Calculated properties

r2SCAN-D4//ωB97X-D3(BJ) run on the gas-phase dissociative electron attachment e⁻ + CoOF2 → CoF2⁻ + O (remark: not checked against measurements) finished: thermodynamic threshold (T = 0 K) = 0.92 eV
r2SCAN-D4//ωB97X-D3(BJ) run on the gas-phase ion-pair formation e⁻ + HfCl4(OH2) → HfCl3(OH2)⁺ + Cl⁻ + e⁻ (remark: not checked against measurements) finished: thermodynamic threshold (T = 0 K) = 7.66 eV
rev-vdW-DF2 run on single P-for-Ti substitution 4.7 Å under the terminating Si plane of C54 TiSi2(111), shortest axis a, longest axis c (remark: this method missed its lab check on pure metals; the clean surface is partly reconstructed) finished: E_form(P_Ti) with respect to PH3(g) − 3/2 H2(g) and solid Ti = 3.59 eV
scalar-relativistic Hartree-Fock run on P + Tc system (two neutral atoms in free space), lowest potential curve found, separated-atom asymptote set to zero (remark: not checked against measurements) finished: interaction energy ΔE_int at 1.1 Å = 70.18 eV, interaction energy ΔE_int at 1.2 Å = 45.31 eV, interaction energy ΔE_int at 1.3 Å = 28.98 eV, interaction energy ΔE_int at 1.4 Å = 18.50 eV, interaction energy ΔE_int at 1.5 Å = 11.67 eV, interaction energy ΔE_int at 1.6 Å = 7.286 eV
ωB97M-V//ωB97X-D3(BJ) run on the gas-phase dissociative electron attachment e⁻ + GaMe3(PH3) → GaMe2(PH3) + CH3⁻ (remark: not checked against measurements) finished: thermodynamic threshold (T = 0 K) = 3.22 eV
unimolecular rate theory on r2SCAN-D4//PBE0-D3(BJ) run on gaseous Zn(iPr-amd)(C2H5), 10 Pa in 100 Pa of N2, iPr-amd: N,N'-diisopropylacetamidinate (remark: the same calculation in ωB97M-V missed its lab check on main-group rates; faster routes may be missing) finished: log10 of the total unimolecular decomposition rate constant in s⁻¹ at 100 °C, one-step channels = -12.1, log10 of the total unimolecular decomposition rate constant in s⁻¹ at 200 °C, one-step channels = -6.8, log10 of the total unimolecular decomposition rate constant in s⁻¹ at 300 °C, one-step channels = -3.2, log10 of the total unimolecular decomposition rate constant in s⁻¹ at 400 °C, one-step channels = -0.2, temperature for a total one-step unimolecular decomposition rate of 0.01 s⁻¹ = 340 °C
DD-RSH-CAM run on rutile SnO2, Ni replacing Sn (remark: less sure for a partly filled d or f shell; the host's gap may be too wide; this method missed its lab check) finished: E(+2/+1) - E_VBM = 1.25 eV, E_CBM - E(+2/+1) = 2.89 eV, E(+1/-1) - E_VBM = 1.62 eV, E_CBM - E(+1/-1) = 2.52 eV, E(-1/-2) - E_VBM = 2.76 eV, E_CBM - E(-1/-2) = 1.38 eV
r2SCAN+rVV10 run on unsupported (001) slab of rutile TiO2 (space group P42/mnm) containing 10 cation layers, no adsorbates (remark: not checked against measurements; the k-mesh can miss a band edge) finished: electron affinity from the bulk CBM, averaged over both surfaces = 3.75 eV
scalar-relativistic PBE0 run on As + Te system (two neutral atoms in free space), lowest potential curve found, separated-atom asymptote set to zero (remark: not checked against measurements) finished: interaction energy ΔE_int at 0.3 Å = 10202.8 eV, interaction energy ΔE_int at 0.35 Å = 6912.0 eV, interaction energy ΔE_int at 0.45 Å = 3428.0 eV, interaction energy ΔE_int at 0.5 Å = 2473.6 eV, interaction energy ΔE_int at 0.6 Å = 1395.0 eV, interaction energy ΔE_int at 0.7 Å = 837.7 eV
HSE06-D3(BJ)//r2SCAN+rVV10 with a ωB97M-V cluster correction run on Si(110), with one H on each top Si atom, etch step (*Si)(*SiH)2SiCl + HCl(g) → (*Si)(*SiH)SiCl2 + *SiH2 (HCl breaking the Si-Si chain bond), 1.25 nm² cell (remark: r2SCAN+rVV10 missed its lab check on barriers) finished: activation energy from the adsorbed state = 2.18 eV, transition-state energy relative to the separated reactants = 1.99 eV, reverse barrier = 1.24 eV
r2SCAN + T-matrix and Boltzmann transport run on 2H-AlN, Fe interstitial, isotropic average, defect density 1e20 cm-3, +1 charge state, 3 unpaired spins, electron-phonon scattering not included (remark: this method missed its lab check on dopants that give free carriers; the defect's scattering is probably a little low; leaves out scattering by the defect's spin or reorientation) finished: reduction in lattice thermal conductivity at room temperature = 57 %, increase in thermal resistivity at room temperature = 3.9 m K/kW
r2SCAN+rVV10 on rescaled r2SCAN geometries run on NbAl3 (space group I4/mmm), interstitial F, under 1 bar each of HF and H2, if no compound forms (remark: not checked against measurements) finished: log₁₀ solubility of F (F/host atomic ratio) at 100 °C = -31.4, log₁₀ solubility of F (F/host atomic ratio) at 400 °C = -19.3, log₁₀ solubility of F (F/host atomic ratio) at 800 °C = -13.7
transition-state theory on optB88-vdW//r2SCAN+rVV10 run on OH-terminated amorphous HfO2 (6.7 OH nm⁻²), reaction O-H* + HfCpCl3 → O-Hf(C5H5)Cl2* + HCl (HfCpCl3 = trichloro(cyclopentadienyl)hafnium) at a full inhibitor layer of bis(dimethylamino)dimethylsilane (bound by SiMe2(NMe2)2 + H* → SiC4H12N* + C2H7N; 1.7 per nm²), lateral cell area 1.19 nm², under 10 Pa of gas (remark: not checked against measurements; from a constrained structure, not a true saddle; one patch of a glass that a learned potential made; with estimated vibrations) finished: Arrhenius parameter E_a for the rate constant from the adsorbed state at 250 °C = 0.20 eV, log10 k_fwd (k_fwd in s⁻¹, adsorbed reactant) at 250 °C = 9.1, log10 of the reactive sticking coefficient at 250 °C = -9.2
transition-state theory on rev-vdW-DF2//r2SCAN+rVV10 run on bare tungsten(110), tetrakis(ethylmethylamido)hafnium adsorbed on a full inhibitor layer of acetic acid (bound by AcOH → C2H3O2* + ½ H2; 7.4 per nm²), lateral cell area 1.48 nm², under 10 Pa of gas (remark: not checked against measurements; with estimated vibrations) finished: log10 of the fractional coverage of physisorbed or chemisorbed intact molecules in equilibrium with the gas at 250 °C, not counting reactions = -12.0
LAK on r2SCAN geometries run on a-InGaZnO (In:Ga:Zn = 1:2:1), O atom (bonded to 2 In and 1 Ga; 3.34 Å from the defect) at interstitial H (charge -1; as a hydroxyl; nearest metals Ga at 2.4 Å, In at 2.5 Å, Ga at 3.0 Å, In at 3.3 Å and Ga at 3.3 Å) (remark: such values missed their lab check; a learned potential made the glass; metals trap two of the electrons, and in HSE06 such forms are almost never as stable as charge +1; includes a lasting rearrangement of the glass; the sign means little, as η is near 1) finished: oxygen-17 quadrupolar coupling C_Q = -2.74 MHz
HSE06 hybrid DFT run on 4H-SiC (space group P63mc), interstitial Si, 4H polytype, charge -1, spin 1/2, about C1 symmetry, nucleus: Si with 2 C at 1.79 to 1.85 Å and 3 Si at 2.04 to 2.48 Å, part of the defect and with the most spin (remark: this charge is never the stable one) finished: integrated spin magnetization in the atom's Voronoi volume = 0.390 electrons, atomic s spin population ρ_s (PAW sphere) = 0.025 electrons, atomic p spin population ρ_p (PAW sphere) = 0.167 electrons, N_d↑ − N_d↓ in the atom's PAW sphere = 0.009 electrons
HSE06 on r2SCAN+rVV10 geometries run on N substituting for O at the 180° domain wall on (100) in ferroelectric orthorhombic (Pca2_1) HfO2, with the tetragonal pattern reversed and the polar layers in register, charge -1, defect at (0.25, 0.75, 0.25) of the non-polar parent's cell, 3-fold O site, one defect per 51 Å² of wall, wall moving with oxygen crossing the cation plane (remark: not checked against measurements; uncorrected for its images' field, which can attract the wall) finished: easier-direction activation barrier for a domain-wall step across the defect = 0.055 eV, energy barrier for the domain wall to step through the defect in the harder direction = 0.265 eV, E_a for domain-wall motion past the defect (overall, easy direction) = 0.209 eV, overall activation energy for the domain wall to cross the defect, harder direction = 0.265 eV
DD-PBE0 run on N on O's site in amorphous In-Zn oxide (In:Zn = 2:1), at an O site originally bonded to Zn at 1.90 Å, In at 2.05 Å, In at 2.08 Å (remark: a learned potential made the glass; not checked against measurements, and a related check on crystals missed; one site in one model; includes a lasting rearrangement of the glass) finished: V_O filling energy per ½N2 (charge 0 vacant, -1 occupied, ε_F at the CBM, negative if energy is released) = 0.89 eV, V_O filling energy per ½N2 (charge +2 vacant, -1 occupied, ε_F at the CBM, negative if energy is released) = 0.90 eV
r2SCAN meta-GGA run on interstitial O in amorphous Ga2O3, charge 0, as a peroxide ion, with O bonded to Ga at 1.95 Å, Ga at 2.01 Å, and O bonded to Ga at 2.02 Å, Ga at 2.13 Å (remark: a learned potential made the glass) finished: distance between the two bonded oxygen atoms = 1.478 Å, highest harmonic LVM wavenumber of the defect in a rigid host = 873 cm⁻¹, mean q_Bader of that O = -0.71 e
DFT (PBEsol) run on polar orthorhombic ZrO2 (space group 29) with cation-site Sr at 3.12% and compensating O vacancies on 1.56% of the O sublattice, (111) epitaxial film, -2% biaxial strain, alloy modeled by one Zr31SrO63 SQS, polarization reversal of 32 formula units along the lowest path found without constraints (remark: not checked against measurements) finished: energy barrier for polarization reversal = 23.8 meV per formula unit
PBEsol ΔSCF on HSE06 geometries run on all-amorphous HfO2-on-In3GaZn2O8 stack, Ga atom (bonded to 4 O at 1.82 to 1.86 Å; 6.9 Å into the amorphous In3GaZn2O8 from the interface) in a stack (remark: atoms' shifts narrowly missed their lab check; one small model of the interface) finished: ΔE_B(Ga 2p) referenced to the average line position inside the a-In3GaZn2O8 layer = -0.15 eV, initial-state (IS) term of the Ga 2p core-level shift (CLS) with the mean line inside the amorphous In3GaZn2O8 taken as zero = -0.12 eV, Ga 2p binding-energy shift due to final-state effects (reference: average line inside the amorphous In3GaZn2O8 film) = -0.03 eV
harmonic transition-state theory on RPBE//rev-vdW-DF2 run on CO2* dissociation to CO* + O* at the (0001) surface of ruthenium (remark: the reactant is unbound in this method, so this means little) finished: decadic logarithm of the forward rate coefficient in s⁻¹ at 200 °C = 11.7, decadic logarithm of the forward rate coefficient in s⁻¹ at 300 °C = 12.0, decadic logarithm of the forward rate coefficient in s⁻¹ at 400 °C = 12.3
PBEsol ΔSCF on r2SCAN+rVV10 geometries run on bare Mo(110), C atom (bonded to 2 O and C, and to Mo of the surface) of intact adsorbed CF3COOH, coverage 0.89 per nm² (remark: its lab check passed, but had no case like this) finished: binding energy E_b of the carbon 1s level with respect to the Fermi energy after calibration to one experimental line = 286.75 eV
r2SCAN+rVV10 run on clean NiSi(010) (Pnma setting, b the shortest axis), etch step NF3(g) → F (on 1 Si) + NF2 (on 1 Si) (NF3 breaking its N-F bond), 1.13 nm² supercell (remark: the surface is metastable, as it has a lower form) finished: fluorine-nitrogen distance in the transition-state geometry, for the bond that breaks = 1.65 Å, lower bound on ν‡, the imaginary frequency at the saddle point = 339 cm⁻¹